Relaxed structures from a DFT study of interstitial O near the interface of amorphous HfO2 on amorphous In2O3

They can include metastable forms and reference structures, such as a clean host or a free molecule. Learned potentials proposed many of the starting structures, and made any amorphous part.

A periodic cell (Hf40In52O159), relaxed in r2SCAN:
251
Lattice="11 0 0 0 11 0 0 0 26.2338" pbc="T T T"
O 10.882 9.497 0.011
Hf 7.719 8.137 0.226
Hf 5.573 5.487 0.326
O 9.525 7.163 0.282
O 5.826 9.467 0.269
O 10.975 4.574 0.408
O 3.879 6.448 0.521
In 9.83 0.234 0.63
O 1.064 0.847 0.556
In 1.79 5.7 0.603
O 7.729 0.868 0.739
O 2.717 3.684 0.987
O 2.779 9.697 1.103
In 5.729 0.347 1.396
In 0.758 2.913 1.403
In 4.284 8.297 1.388
O 3.784 1.281 1.592
O 6.508 7.174 1.637
O 8.658 9.352 1.676
O 9.902 1.986 1.879
In 10.723 8.343 1.901
In 7.929 2.871 2.041
O 5.577 4.613 2.102
O 1.52 7.284 2.08
In 2.121 0.167 2.442
O 6.099 2.029 2.634
In 4.184 3.08 2.699
O 1.028 4.791 2.87
O 8.255 4.718 3.058
O 0.198 10.205 3.065
O 5.636 10.183 3.243
O 1.378 1.973 3.277
In 6.5 5.95 3.442
O 4.255 7.518 3.369
In 7.5 9.191 3.357
In 10.163 5.359 3.613
O 10.018 7.477 3.739
In 2.363 6.459 3.788
In 10.292 1.425 3.902
O 8.248 1.979 4.077
O 3.497 4.531 4.175
O 7.161 7.579 4.517
O 2.686 10.575 4.485
In 6.34 0.964 4.571
O 4.347 2.019 4.645
O 10.424 3.432 4.697
In 1.564 3.629 4.65
In 4.237 9.068 4.817
In 0.801 9.603 5.039
O 7.888 10.432 4.971
O 2.244 8.058 5.274
O 6.418 5.02 5.393
In 8.298 3.598 5.459
O 1.248 5.603 5.552
O 10.719 0.468 5.679
O 9.245 5.503 5.681
In 8.967 7.531 5.666
In 4.796 3.739 5.815
In 3.201 0.886 6.123
O 6.691 2.408 6.216
O 5.101 10.721 6.161
O 1.827 2.565 6.42
O 10.381 8.898 6.475
O 4.632 7.941 6.588
In 8.999 10.555 6.68
In 10.751 4.952 7.048
In 2.631 6.738 6.987
In 6.045 6.385 7.091
O 4.21 5.228 7.239
O 7.608 7.928 7.212
O 9.614 3.08 7.319
In 0.343 1.585 7.513
O 4.204 2.364 7.452
O 1.889 10.879 7.58
In 5.714 9.364 7.839
In 5.99 1.387 7.871
O 1.597 5.042 8.104
O 7.4 10.792 8.103
O 10.125 0.138 8.389
O 10.066 6.452 8.364
In 2.95 3.601 8.546
O 7.298 5.207 8.546
O 1.689 7.679 8.57
In 0.399 9.279 8.56
O 4.706 10.993 9.006
In 8.259 7.191 9.142
O 5.877 7.677 9.065
In 8.722 3.395 9.226
O 1.532 2.127 9.344
In 2.676 0.328 9.601
O 6.596 2.468 9.579
O 9.581 8.911 9.648
In 0.707 6.016 9.727
O 10.551 4.185 9.777
In 8.603 10.831 9.992
In 5.997 4.596 10.056
O 4.025 4.193 10.19
O 1.375 9.955 10.42
O 9.287 1.797 10.629
In 5.545 0.976 10.89
O 6.541 10.126 10.923
In 0.364 2.816 11.088
O 7.894 4.168 11.11
In 5.555 8.121 11.081
O 3.522 7.424 11.214
O 7.784 7.726 11.163
O 3.562 1.179 11.354
O 0.398 7.158 11.429
O 1.596 4.766 11.536
O 8.646 5.328 11.563
O 5.734 5.936 11.648
In 9.717 8.378 11.755
In 1.979 8.594 11.883
In 3.631 5.41 11.965
O 9.017 10.354 12.046
O 6.723 1.287 12.53
In 8.308 2.631 12.493
O 0.943 1.538 12.768
O 10.265 3.601 12.877
In 10.98 5.535 12.866
In 7.431 6.484 12.866
In 3.009 2.259 13.088
O 4.469 3.701 13.124
O 5.965 8.502 13.194
In 7.146 10.292 13.156
O 0.295 9.092 13.268
O 9.448 7.036 13.446
O 3.234 9.056 13.53
In 10.39 10.938 13.474
O 9.256 1.576 14.067
O 3.904 6.09 14.108
O 7.21 3.505 14.227
O 1.659 3.848 14.217
O 3.657 0.985 14.604
Hf 0.152 2.629 14.615
O 8.836 9.439 14.632
O 6.547 6.089 14.663
O 0.692 6.355 14.694
Hf 4.561 8.05 14.745
Hf 5.396 4.295 14.827
In 2.255 10.392 14.774
O 6.879 0.335 15.135
Hf 10.432 8.023 15.128
O 0.528 0.53 15.187
Hf 2.39 5.486 15.468
Hf 7.935 2.195 15.64
O 9.71 3.638 15.655
O 1.224 8.79 15.69
O 6.246 8.473 15.848
O 3.599 3.869 15.937
O 3.863 9.72 16.088
Hf 4.924 0.604 16.2
O 9.158 6.528 16.245
O 5.897 2.579 16.287
O 3.364 7.15 16.313
Hf 8.076 10.055 16.476
O 9.141 0.808 16.607
O 0.903 2.457 16.626
Hf 7.118 6.839 16.551
O 5.7 5.323 16.775
O 10.026 9.3 16.886
Hf 9.402 4.737 17.279
O 1.733 5.063 17.346
Hf 0.105 0.773 17.411
Hf 2.297 8.514 17.365
O 8.06 3.226 17.483
O 6.263 10.729 17.493
O 3.65 1.152 17.624
Hf 2.581 3.137 17.647
O 7.833 8.367 17.801
O 1.498 10.389 17.885
Hf 6.258 3.954 18.043
O 0.672 7.48 18.113
O 7.666 5.598 18.291
O 4.411 3.404 18.573
O 10.613 4.457 18.785
Hf 9.94 8.615 18.827
O 8.502 10.373 18.823
O 10.082 1.566 19.044
O 1.503 1.667 18.965
Hf 6.586 9.669 19.13
O 3.182 9.039 19.184
Hf 2.926 0.144 19.37
Hf 1.213 5.829 19.352
O 5.838 7.825 19.359
O 2.137 3.898 19.627
O 3.15 6.277 19.56
O 9.064 7.195 19.916
O 4.968 10.706 19.919
Hf 0.243 2.93 20.131
O 6.131 4.457 20.112
Hf 7.149 6.396 20.235
O 10.514 9.903 20.259
Hf 8.955 0.589 20.429
Hf 4.096 3.647 20.535
Hf 4.028 7.673 20.506
O 7.211 1.788 20.591
O 0.51 7.422 20.633
O 3.669 1.686 20.797
O 7.197 10.227 21.063
O 0.295 4.907 21.181
O 1.942 10.733 21.214
O 9.591 2.478 21.349
O 8.441 5.121 21.296
Hf 5.635 0.759 21.541
O 5.483 6.663 21.515
Hf 0.859 9.086 21.735
Hf 7.456 3.476 21.835
Hf 9.914 6.52 21.838
O 1.101 2.459 21.988
O 3.207 4.716 21.978
O 7.808 7.58 22.004
O 2.791 8.052 22.049
O 5.381 2.831 22.161
O 9.334 0.111 22.38
O 10.021 8.512 22.642
O 4.268 10.908 22.733
Hf 2.487 1.054 22.814
Hf 8.058 9.546 22.888
Hf 1.331 4.437 23.015
O 6.465 4.779 23.193
O 0.663 6.452 23.199
Hf 10.244 1.772 23.285
Hf 6.49 6.799 23.387
O 6.795 0.313 23.517
O 8.222 2.775 23.522
Hf 4.446 4.392 23.618
O 6.168 8.828 23.644
O 0.828 0.581 23.82
O 3.003 2.813 23.811
O 1.162 9.022 23.827
O 9.226 6.267 23.902
O 10.771 3.64 24.004
O 4.571 6.429 23.981
Hf 2.628 7.297 24.016
O 2.509 5.216 24.5
Hf 5.036 10.296 24.542
Hf 10.477 7.859 24.691
O 8.588 9.004 24.804
O 3.152 0.43 24.861
O 3.527 8.906 24.924
O 9.369 1.11 25.019
Hf 7.44 1.757 25.102
In 9.402 4.718 25.31
O 6.902 6.551 25.421
O 4.99 3.877 25.51
Hf 1.781 10.103 25.544
O 5.492 1.121 25.583
O 1.273 7.344 25.609
In 3.55 2.243 25.875
O 7.841 3.587 26.187

A periodic cell (Hf40In52O159, charge +1, net moment 1 μB), relaxed in r2SCAN:
251
Lattice="11 0 0 0 11 0 0 0 26.2338" pbc="T T T"
O 10.875 9.499 0.002
Hf 7.716 8.132 0.207
Hf 5.671 5.43 0.34
O 9.532 7.144 0.253
O 5.824 9.441 0.281
O 10.99 4.59 0.438
In 1.843 5.683 0.506
O 3.96 6.392 0.501
In 9.819 0.236 0.627
O 1.053 0.843 0.57
O 7.718 0.892 0.744
O 2.716 3.677 0.998
O 2.77 9.685 1.098
In 4.25 8.26 1.337
In 5.72 0.325 1.396
In 0.76 2.914 1.42
O 3.776 1.269 1.594
O 6.603 7.104 1.635
O 8.674 9.348 1.651
O 9.9 1.991 1.891
In 10.751 8.301 1.865
O 1.564 7.233 2.029
In 7.915 2.855 2.056
O 5.599 4.57 2.129
In 2.116 0.151 2.441
O 6.092 1.994 2.652
In 4.184 3.055 2.707
O 1.023 4.765 2.938
O 0.213 10.154 3.052
O 8.227 4.666 3.174
O 5.641 10.155 3.247
O 1.373 1.951 3.299
O 4.309 7.463 3.334
In 7.507 9.159 3.316
In 6.437 5.952 3.471
In 10.155 5.328 3.632
In 2.39 6.402 3.739
O 10.04 7.444 3.724
In 10.291 1.409 3.91
O 8.25 1.936 4.086
O 3.506 4.502 4.189
O 7.155 7.577 4.514
O 2.696 10.528 4.482
In 6.351 0.922 4.56
O 4.34 1.985 4.653
In 1.564 3.6 4.684
O 10.416 3.403 4.754
In 4.276 9.026 4.794
O 7.903 10.378 4.947
In 0.808 9.542 5.008
O 2.276 8.004 5.207
In 8.282 3.606 5.42
O 6.402 5.004 5.425
O 1.293 5.559 5.632
In 8.95 7.511 5.633
O 10.726 0.428 5.674
O 9.264 5.489 5.745
In 4.803 3.685 5.828
In 3.18 0.85 6.099
O 6.703 2.387 6.218
O 5.118 10.688 6.163
O 1.821 2.558 6.465
O 10.394 8.848 6.464
O 4.667 7.874 6.57
In 9.005 10.513 6.653
In 2.68 6.703 6.919
In 10.784 4.941 7.089
In 6.044 6.289 7.163
O 7.638 7.804 7.247
O 4.178 5.153 7.26
O 9.665 3.07 7.433
In 0.313 1.547 7.51
O 4.188 2.285 7.465
O 1.869 10.88 7.564
In 5.951 1.235 7.773
In 5.746 9.241 7.877
O 7.411 10.697 8.073
O 1.553 4.992 8.256
O 10.118 0.054 8.386
O 10.266 6.525 8.389
In 2.958 3.559 8.543
O 1.855 7.771 8.489
In 0.365 9.221 8.548
O 7.302 5.072 8.586
O 4.691 10.847 8.963
In 8.346 7.057 9.132
O 5.887 7.532 9.092
In 8.47 3.22 9.196
O 1.457 2.128 9.377
In 2.655 0.282 9.536
O 6.538 2.306 9.51
O 9.589 8.808 9.716
In 1.108 6.268 9.806
O 10.254 4.194 9.869
In 8.634 10.717 10
O 4.007 4.143 10.209
In 5.986 4.487 10.16
O 9.995 5.404 10.418
O 1.352 9.937 10.389
O 9.307 1.752 10.585
In 5.589 0.729 10.778
O 6.66 9.924 10.803
In 0.386 2.768 11.131
In 5.639 7.944 11.138
O 7.888 7.29 11.191
O 3.471 7.375 11.214
O 3.619 1.031 11.264
O 7.759 4.18 11.254
O 1.602 4.745 11.43
O 0.542 7.238 11.526
O 5.698 5.868 11.737
In 9.689 8.244 11.833
In 2.006 8.693 11.924
In 3.62 5.389 11.999
O 8.986 10.256 12.081
O 6.682 1.162 12.448
In 8.253 2.544 12.396
In 7.654 5.808 12.72
O 1.079 1.644 12.808
O 10.23 3.65 12.76
In 0.216 5.513 12.941
In 3.143 2.126 12.96
O 4.406 3.698 13.126
O 5.779 8.632 13.156
In 7.099 10.228 13.183
O 9.485 6.749 13.392
O 0.183 9.041 13.353
O 3.138 9.134 13.573
In 10.195 10.815 13.678
O 9.259 1.618 14.006
O 7.176 3.483 14.135
O 1.504 4.083 14.225
O 3.965 6.107 14.159
O 3.68 1.004 14.601
Hf 0.152 2.671 14.565
O 6.713 6.015 14.575
O 0.781 6.499 14.746
Hf 4.512 8.121 14.744
O 8.762 9.367 14.656
Hf 5.383 4.335 14.809
In 2.228 10.474 14.847
O 6.886 0.366 15.126
O 0.485 0.571 15.173
Hf 10.471 8.009 15.171
Hf 2.416 5.54 15.528
Hf 7.929 2.237 15.602
O 9.677 3.659 15.608
O 1.206 8.873 15.743
O 6.209 8.461 15.8
O 3.565 3.88 15.915
O 3.859 9.777 16.101
Hf 4.926 0.646 16.207
O 5.891 2.632 16.249
O 9.215 6.547 16.257
O 3.347 7.217 16.34
Hf 7.144 6.847 16.443
Hf 8.054 10.089 16.498
O 9.131 0.841 16.565
O 0.898 2.488 16.579
O 5.686 5.376 16.705
O 10.022 9.363 16.886
Hf 9.4 4.747 17.263
Hf 0.089 0.816 17.41
O 1.725 5.093 17.371
Hf 2.279 8.556 17.402
O 8.038 3.25 17.454
O 6.248 10.745 17.482
O 3.648 1.203 17.624
Hf 2.562 3.163 17.647
O 7.814 8.385 17.759
O 1.502 10.45 17.886
Hf 6.241 4.008 18.003
O 0.652 7.514 18.114
O 7.65 5.631 18.233
O 4.393 3.477 18.549
O 10.599 4.475 18.779
Hf 9.916 8.642 18.811
O 8.477 10.4 18.809
O 1.481 1.715 18.943
O 10.061 1.595 19.036
Hf 6.566 9.696 19.133
O 3.168 9.087 19.207
Hf 2.917 0.191 19.375
Hf 1.194 5.855 19.361
O 5.827 7.863 19.361
O 3.131 6.314 19.547
O 2.123 3.926 19.638
O 9.052 7.212 19.895
O 4.963 10.755 19.905
Hf 0.225 2.959 20.136
O 6.136 4.479 20.077
Hf 7.144 6.416 20.199
O 10.495 9.927 20.243
Hf 8.938 0.615 20.43
Hf 4.087 3.692 20.523
Hf 4.022 7.695 20.5
O 7.203 1.815 20.596
O 0.498 7.443 20.633
O 3.66 1.729 20.781
O 7.186 10.257 21.06
O 0.274 4.928 21.182
O 1.919 10.781 21.207
O 8.424 5.15 21.284
O 9.575 2.504 21.351
Hf 5.621 0.798 21.535
O 5.477 6.661 21.482
Hf 0.844 9.12 21.716
Hf 7.448 3.506 21.835
Hf 9.898 6.545 21.831
O 1.083 2.487 21.995
O 3.189 4.737 21.981
O 7.797 7.606 21.989
O 2.781 8.096 22.029
O 5.369 2.869 22.148
O 9.326 0.136 22.378
O 10.013 8.537 22.629
O 4.256 10.94 22.729
Hf 2.465 1.08 22.82
Hf 8.051 9.568 22.884
Hf 1.315 4.456 23.016
O 6.454 4.801 23.195
O 0.669 6.478 23.189
Hf 10.226 1.803 23.293
Hf 6.462 6.823 23.356
O 6.787 0.343 23.526
O 8.205 2.802 23.528
Hf 4.438 4.411 23.616
O 6.159 8.854 23.63
O 0.809 0.616 23.832
O 2.992 2.834 23.814
O 1.158 9.057 23.806
O 9.241 6.283 23.889
O 4.538 6.457 23.915
O 10.759 3.67 24.02
Hf 2.621 7.327 23.98
O 2.495 5.237 24.517
Hf 5.026 10.314 24.529
Hf 10.479 7.879 24.669
O 8.59 9.017 24.794
O 3.139 0.44 24.86
O 3.526 8.916 24.919
O 9.35 1.144 25.031
Hf 7.421 1.784 25.103
In 9.409 4.77 25.345
O 6.89 6.571 25.384
O 4.999 3.868 25.498
Hf 1.772 10.107 25.541
O 5.483 1.116 25.596
O 1.286 7.384 25.593
In 3.548 2.246 25.876
O 7.804 3.657 26.22

A periodic cell (Hf40In52O159, charge +1, net moment 1 μB), relaxed in r2SCAN:
251
Lattice="11 0 0 0 11 0 0 0 26.2338" pbc="T T T"
O 10.875 9.503 0.01
Hf 7.717 8.137 0.231
Hf 5.596 5.473 0.327
O 9.523 7.165 0.283
O 5.812 9.459 0.283
O 10.962 4.582 0.434
O 3.894 6.426 0.517
In 9.817 0.236 0.627
O 1.059 0.852 0.554
In 1.797 5.693 0.59
O 7.719 0.877 0.741
O 2.716 3.681 0.986
O 2.764 9.708 1.095
In 5.723 0.341 1.401
In 0.76 2.907 1.393
In 4.245 8.287 1.359
O 3.785 1.283 1.596
O 6.535 7.146 1.63
O 8.661 9.36 1.675
O 9.904 1.984 1.879
In 10.744 8.345 1.886
In 7.928 2.858 2.037
O 5.59 4.597 2.103
O 1.549 7.291 2.066
In 2.123 0.171 2.44
O 6.103 2.019 2.644
In 4.192 3.077 2.7
O 1.051 4.8 2.875
O 8.253 4.689 3.098
O 0.208 10.204 3.073
O 1.384 1.975 3.276
O 5.643 10.192 3.266
In 6.496 5.953 3.431
O 4.272 7.518 3.352
In 7.502 9.2 3.352
In 10.174 5.35 3.581
O 10.044 7.465 3.716
In 2.379 6.459 3.777
In 10.306 1.421 3.9
O 8.264 1.958 4.077
O 3.515 4.532 4.178
O 7.173 7.578 4.502
O 2.707 10.577 4.486
In 6.356 0.965 4.574
In 1.582 3.629 4.645
O 4.36 2.022 4.653
O 10.441 3.437 4.694
In 4.256 9.071 4.801
In 0.827 9.603 5.036
O 7.899 10.417 4.986
O 2.267 8.056 5.272
In 8.308 3.615 5.412
O 6.421 5.028 5.381
O 1.283 5.603 5.56
In 8.995 7.544 5.618
O 10.737 0.469 5.684
O 9.256 5.514 5.675
In 4.805 3.741 5.818
In 3.223 0.888 6.117
O 6.714 2.429 6.213
O 5.134 10.738 6.178
O 1.852 2.573 6.426
O 10.405 8.896 6.474
O 4.655 7.953 6.58
In 9.02 10.553 6.681
In 10.774 4.957 7.018
In 6.068 6.398 7.037
In 2.649 6.731 6.984
O 7.628 7.957 7.166
O 9.652 3.078 7.307
O 4.24 5.233 7.256
In 0.359 1.584 7.501
O 4.224 2.36 7.464
O 1.913 10.879 7.575
In 5.748 9.363 7.824
In 6.018 1.391 7.854
O 1.6 5.031 8.111
O 7.433 10.801 8.136
O 10.112 6.465 8.341
O 10.157 0.127 8.397
In 2.943 3.583 8.535
O 7.328 5.203 8.522
In 0.421 9.26 8.546
O 1.724 7.672 8.579
In 8.299 7.207 9.049
O 4.74 10.979 9.003
O 5.938 7.66 9.051
In 8.72 3.396 9.174
O 1.522 2.126 9.351
In 2.682 0.322 9.579
O 6.614 2.5 9.57
In 0.728 6.013 9.731
O 9.595 8.894 9.66
O 10.508 4.225 9.812
In 5.957 4.622 9.968
In 8.664 10.833 9.993
O 4.014 4.181 10.188
O 1.39 9.942 10.407
O 9.258 1.828 10.632
In 5.574 0.894 10.84
O 6.543 10.005 10.96
In 0.355 2.848 11.087
O 7.909 4.247 11.095
O 7.883 7.511 11.127
In 5.551 8.05 11.065
O 3.532 7.388 11.224
O 3.595 1.121 11.326
O 1.626 4.742 11.532
O 0.449 7.13 11.459
O 8.615 5.318 11.569
O 5.771 5.892 11.651
In 9.766 8.342 11.761
In 2.006 8.602 11.875
In 3.655 5.383 11.984
O 9.017 10.312 12.039
O 6.734 1.234 12.472
In 8.28 2.611 12.483
O 0.965 1.625 12.772
O 10.194 3.669 12.843
In 3.029 2.208 13.026
In 0.134 5.524 12.954
In 7.403 6.549 12.981
O 4.429 3.686 13.143
O 6.023 8.39 13.192
In 7.134 10.253 13.16
O 0.311 9.097 13.266
O 9.464 7.008 13.455
O 3.265 9.074 13.513
In 10.316 10.884 13.561
O 9.26 1.591 14.048
O 3.942 6.085 14.143
O 7.168 3.439 14.185
O 1.549 3.987 14.232
O 3.65 0.985 14.587
Hf 0.135 2.651 14.604
O 8.83 9.444 14.623
O 6.61 5.989 14.742
O 0.721 6.429 14.759
Hf 4.533 8.062 14.779
In 2.245 10.4 14.756
Hf 5.376 4.262 14.854
O 6.867 0.322 15.115
O 0.526 0.551 15.174
Hf 10.426 8.017 15.167
Hf 2.403 5.498 15.512
Hf 7.924 2.196 15.638
O 9.67 3.637 15.643
O 1.209 8.839 15.702
O 6.242 8.449 15.83
O 3.565 3.844 15.928
O 3.855 9.733 16.079
Hf 4.905 0.607 16.201
O 5.883 2.58 16.28
O 9.143 6.531 16.271
O 3.354 7.185 16.324
Hf 8.056 10.055 16.488
O 9.133 0.802 16.587
O 0.885 2.476 16.607
Hf 7.094 6.825 16.602
O 5.651 5.316 16.816
O 9.998 9.288 16.886
Hf 9.383 4.73 17.283
Hf 0.093 0.795 17.413
O 1.744 5.072 17.37
Hf 2.265 8.537 17.384
O 8.038 3.221 17.479
O 6.248 10.729 17.483
O 3.625 1.15 17.616
Hf 2.562 3.133 17.664
O 7.81 8.374 17.807
O 1.464 10.401 17.907
Hf 6.242 3.949 18.069
O 0.654 7.485 18.105
O 7.656 5.586 18.308
O 4.395 3.387 18.581
O 10.606 4.461 18.777
Hf 9.927 8.62 18.841
O 8.485 10.385 18.812
O 10.067 1.577 19.039
O 1.487 1.685 18.955
Hf 6.569 9.678 19.137
O 3.171 9.059 19.182
Hf 2.912 0.156 19.384
Hf 1.2 5.837 19.363
O 5.824 7.831 19.351
O 2.125 3.906 19.641
O 3.131 6.297 19.559
O 9.037 7.21 19.921
O 4.957 10.72 19.92
Hf 0.226 2.941 20.14
O 6.104 4.466 20.124
Hf 7.129 6.404 20.253
O 10.49 9.916 20.265
Hf 8.941 0.595 20.431
Hf 4.079 3.65 20.546
Hf 4.013 7.688 20.506
O 7.196 1.797 20.59
O 0.483 7.437 20.62
O 3.647 1.689 20.808
O 7.189 10.231 21.062
O 0.278 4.914 21.18
O 1.92 10.744 21.212
O 8.43 5.124 21.292
O 9.577 2.482 21.35
O 5.463 6.686 21.515
Hf 5.627 0.765 21.552
Hf 0.842 9.095 21.739
Hf 7.443 3.483 21.841
Hf 9.898 6.525 21.842
O 1.086 2.466 21.991
O 3.194 4.728 21.982
O 7.795 7.578 22.014
O 2.77 8.067 22.043
O 5.367 2.833 22.168
O 9.319 0.12 22.383
O 10.006 8.518 22.643
O 4.253 10.906 22.732
Hf 2.477 1.063 22.816
Hf 8.05 9.552 22.894
Hf 1.32 4.442 23.019
O 6.447 4.793 23.182
O 0.664 6.462 23.186
Hf 10.232 1.779 23.29
Hf 6.464 6.813 23.393
O 6.78 0.327 23.512
O 8.212 2.789 23.528
Hf 4.433 4.399 23.623
O 6.158 8.842 23.646
O 0.816 0.587 23.824
O 2.99 2.822 23.81
O 1.149 9.03 23.828
O 9.236 6.267 23.905
O 10.765 3.644 24.015
O 4.548 6.439 23.974
Hf 2.611 7.304 24.011
O 2.494 5.22 24.508
Hf 5.022 10.301 24.544
Hf 10.468 7.863 24.692
O 8.58 9.009 24.806
O 3.144 0.44 24.857
O 3.513 8.911 24.928
O 9.354 1.118 25.02
Hf 7.426 1.768 25.103
In 9.4 4.726 25.322
O 6.899 6.557 25.411
O 4.994 3.872 25.504
Hf 1.767 10.12 25.537
O 5.486 1.116 25.589
O 1.262 7.342 25.608
In 3.55 2.245 25.875
O 7.826 3.604 26.196

A periodic cell (Hf40In52O159, charge +1, net moment 1 μB), relaxed in r2SCAN:
251
Lattice="11 0 0 0 11 0 0 0 26.2338" pbc="T T T"
O 10.874 9.505 0.011
Hf 7.716 8.138 0.231
Hf 5.591 5.478 0.327
O 9.522 7.168 0.284
O 5.81 9.462 0.282
O 10.96 4.584 0.435
O 3.89 6.43 0.518
In 9.815 0.237 0.627
O 1.058 0.853 0.553
In 1.794 5.696 0.594
O 7.718 0.877 0.741
O 2.715 3.684 0.985
O 2.763 9.71 1.095
In 5.723 0.343 1.401
In 0.759 2.908 1.392
In 4.245 8.29 1.362
O 3.784 1.285 1.595
O 6.531 7.151 1.63
O 8.66 9.362 1.676
O 9.903 1.986 1.878
In 10.742 8.349 1.887
In 7.927 2.861 2.036
O 5.587 4.6 2.102
O 1.547 7.295 2.068
In 2.122 0.173 2.44
O 6.101 2.022 2.643
In 4.191 3.079 2.699
O 1.051 4.804 2.875
O 8.252 4.692 3.096
O 0.207 10.207 3.073
O 1.383 1.978 3.275
O 5.642 10.195 3.265
In 6.495 5.955 3.43
O 4.27 7.521 3.354
In 7.5 9.202 3.352
In 10.172 5.352 3.58
O 10.042 7.467 3.716
In 2.377 6.463 3.779
In 10.305 1.423 3.899
O 8.262 1.961 4.076
O 3.514 4.534 4.178
O 7.172 7.58 4.503
O 2.705 10.58 4.485
In 6.355 0.968 4.573
In 1.58 3.631 4.644
O 4.36 2.024 4.653
O 10.439 3.439 4.691
In 4.255 9.073 4.802
In 0.825 9.606 5.037
O 7.898 10.42 4.985
O 2.266 8.059 5.273
In 8.307 3.616 5.413
O 6.42 5.029 5.38
O 1.282 5.605 5.56
In 8.993 7.545 5.618
O 10.736 0.471 5.684
O 9.256 5.515 5.675
In 4.804 3.743 5.817
In 3.222 0.89 6.117
O 6.713 2.43 6.213
O 5.133 10.739 6.177
O 1.851 2.575 6.425
O 10.403 8.898 6.474
O 4.654 7.954 6.581
In 9.019 10.555 6.681
In 10.773 4.959 7.019
In 6.068 6.399 7.037
In 2.648 6.733 6.985
O 7.627 7.959 7.166
O 9.651 3.08 7.306
O 4.239 5.234 7.256
In 0.358 1.586 7.501
O 4.223 2.361 7.464
O 1.912 10.881 7.574
In 5.747 9.364 7.825
In 6.017 1.392 7.854
O 1.6 5.033 8.111
O 7.432 10.802 8.136
O 10.112 6.468 8.341
O 10.156 0.129 8.397
In 2.942 3.585 8.535
O 7.328 5.205 8.522
In 0.419 9.261 8.546
O 1.724 7.674 8.58
In 8.298 7.208 9.05
O 4.739 10.98 9.002
O 5.937 7.661 9.051
In 8.719 3.396 9.173
O 1.521 2.127 9.351
In 2.681 0.323 9.578
O 6.614 2.501 9.57
In 0.728 6.015 9.732
O 9.594 8.896 9.66
O 10.508 4.225 9.81
In 5.956 4.624 9.968
In 8.663 10.834 9.993
O 4.014 4.182 10.188
O 1.389 9.943 10.406
O 9.257 1.829 10.632
In 5.573 0.896 10.839
O 6.541 10.007 10.959
In 0.355 2.849 11.087
O 7.91 4.249 11.095
O 7.881 7.514 11.128
In 5.55 8.052 11.066
O 3.531 7.389 11.223
O 3.595 1.121 11.324
O 1.624 4.744 11.531
O 0.448 7.132 11.459
O 8.616 5.319 11.567
O 5.77 5.893 11.651
In 9.765 8.344 11.761
In 2.005 8.603 11.874
In 3.654 5.384 11.984
O 9.015 10.314 12.04
O 6.732 1.236 12.472
In 8.279 2.613 12.483
O 0.965 1.628 12.773
O 10.193 3.67 12.842
In 3.029 2.208 13.025
In 0.132 5.525 12.954
In 7.403 6.551 12.98
O 4.428 3.687 13.143
O 6.022 8.391 13.192
In 7.132 10.255 13.159
O 0.311 9.099 13.267
O 9.463 7.009 13.455
O 3.265 9.074 13.513
In 10.312 10.884 13.564
O 9.259 1.593 14.048
O 3.941 6.086 14.143
O 7.167 3.441 14.185
O 1.547 3.991 14.233
O 3.649 0.985 14.587
Hf 0.135 2.652 14.603
O 8.829 9.445 14.624
O 6.608 5.991 14.741
O 0.721 6.431 14.76
Hf 4.532 8.063 14.779
In 2.244 10.4 14.756
Hf 5.375 4.264 14.854
O 6.866 0.323 15.115
O 0.525 0.553 15.174
Hf 10.425 8.017 15.168
Hf 2.402 5.499 15.513
Hf 7.924 2.197 15.638
O 9.669 3.638 15.643
O 1.208 8.84 15.702
O 6.242 8.451 15.83
O 3.564 3.846 15.928
O 3.854 9.734 16.079
Hf 4.904 0.609 16.201
O 5.882 2.582 16.28
O 9.143 6.532 16.271
O 3.354 7.186 16.324
Hf 8.054 10.056 16.488
O 9.132 0.803 16.586
O 0.885 2.478 16.607
Hf 7.093 6.826 16.601
O 5.651 5.317 16.816
O 9.997 9.289 16.886
Hf 9.383 4.731 17.284
Hf 0.092 0.796 17.413
O 1.744 5.073 17.37
Hf 2.264 8.538 17.384
O 8.037 3.222 17.48
O 6.247 10.73 17.483
O 3.624 1.151 17.616
Hf 2.562 3.135 17.664
O 7.809 8.375 17.808
O 1.464 10.402 17.907
Hf 6.241 3.95 18.069
O 0.654 7.487 18.105
O 7.655 5.587 18.308
O 4.394 3.388 18.581
O 10.606 4.462 18.777
Hf 9.926 8.621 18.842
O 8.484 10.386 18.812
O 10.066 1.578 19.039
O 1.487 1.687 18.955
Hf 6.567 9.679 19.137
O 3.171 9.06 19.183
Hf 2.911 0.157 19.385
Hf 1.2 5.838 19.363
O 5.823 7.832 19.352
O 2.124 3.907 19.641
O 3.131 6.297 19.56
O 9.037 7.211 19.921
O 4.956 10.722 19.919
Hf 0.225 2.942 20.14
O 6.103 4.467 20.124
Hf 7.128 6.405 20.254
O 10.489 9.917 20.266
Hf 8.94 0.596 20.431
Hf 4.078 3.651 20.546
Hf 4.012 7.689 20.508
O 7.196 1.798 20.59
O 0.482 7.439 20.621
O 3.646 1.69 20.808
O 7.188 10.232 21.062
O 0.277 4.915 21.18
O 1.919 10.745 21.212
O 9.576 2.483 21.35
O 8.429 5.125 21.292
O 5.462 6.686 21.516
Hf 5.626 0.766 21.552
Hf 0.841 9.096 21.739
Hf 7.442 3.484 21.841
Hf 9.897 6.526 21.842
O 1.085 2.467 21.991
O 3.193 4.729 21.981
O 7.794 7.579 22.014
O 2.769 8.067 22.044
O 5.366 2.834 22.168
O 9.319 0.121 22.383
O 10.005 8.519 22.643
O 4.252 10.907 22.731
Hf 2.477 1.064 22.816
Hf 8.049 9.554 22.893
Hf 1.319 4.444 23.02
O 6.447 4.794 23.183
O 0.662 6.463 23.187
Hf 10.232 1.78 23.289
Hf 6.464 6.814 23.394
O 6.78 0.327 23.512
O 8.212 2.79 23.527
Hf 4.432 4.4 23.623
O 6.157 8.842 23.646
O 0.816 0.588 23.824
O 2.989 2.823 23.81
O 1.147 9.03 23.828
O 9.233 6.269 23.906
O 10.765 3.645 24.016
O 4.549 6.44 23.976
Hf 2.61 7.305 24.012
O 2.494 5.222 24.508
Hf 5.021 10.302 24.544
Hf 10.467 7.864 24.692
O 8.579 9.01 24.806
O 3.144 0.442 24.857
O 3.512 8.913 24.928
O 9.353 1.118 25.02
Hf 7.425 1.768 25.102
In 9.399 4.727 25.32
O 6.898 6.558 25.412
O 4.992 3.875 25.505
Hf 1.766 10.122 25.536
O 5.485 1.119 25.588
O 1.26 7.342 25.608
In 3.549 2.247 25.875
O 7.827 3.603 26.195
